First-principles data

crystal  system  theory  remark  result
amorphous InGaZnO_x (In/Ga/Zn molar ratio 2/3/1)  O atom (neighbours Ga at 1.80 Å (which has 4 O), In at 2.14 Å (6 O), In at 2.14 Å (6 O)), defect-free, quenched sample 6  LAK ΔSCF on r2SCAN geometries  not checked against measurements; a learned potential made the glass  ΔBE(O 1s) relative to the O mean in the defect-free film -0.24 eV
gaseous MoBr2(CO)4  name: dibromotetracarbonylmolybdenum  binary-encounter-Bethe (BEB) theory on G0W0 levels//ωB97X-D3(BJ)  not checked against measurements  70 eV total electron ionisation (EI) cross-section 25.9 Å²; 100 eV total electron ionisation (EI) cross-section 25.3 Å²; 200 eV total electron ionisation (EI) cross-section 20.3 Å²; 500 eV total electron ionisation (EI) cross-section 12.1 Å²; 1000 eV total electron ionisation (EI) cross-section 7.37 Å²